First-principles data

Q: What does r2SCAN give for AgPtCa$_4$ [C2/c, monoclinic]?
A: The atomic volume is 30 Å³/atom.

Q: What does GAM give for AgNi2IO6 [R3] (remark: not the ground state; doubtful)?
A: The computed minimum direct band gap is 0.664 eV.

Task: estimate the rev-vdW-DF2 result for SiH$_2$F$_2$ [C2/c, monoclinic].
Answer: ΔE$_f$ -1.6 eV/atom

Q: What does HSE06 give for Pt$_2$VTa$_5$ [P$\bar{4}$m2, tetragonal] (spin-polarized, FM) (remark: doubtful: it includes the strain energy of another functional's geometry)?
A: The ΔE$_f$ is -0.5 eV/atom.

Task: estimate the GAM result for Mg$_3$STe$_2$ [P3m1, trigonal] (remark: without LO-TO splitting).
Answer: highest phonon wavenumber at q = 0 (without LO–TO splitting) 372 cm-1

Q: What does HSE06 give for In$_2$CaSiO$_6$ [Cc, monoclinic] (at a pressure of 8 GPa)?
A: The computed electronic band gap is 4.0 eV.

Task: estimate the DD-PBE0 result for AgRbC$_2$ [P4$_2$/mmc, tetragonal] (in the CsAgC$_2$ lattice).
Answer: computed minimum direct band gap 4.895 eV

Q: What does r2SCAN give for Sn$_4$CaSe$_5$ [R$\bar{3}$m, rhombohedral]?
A: The ΔE$_f$ is -0.8 eV/atom.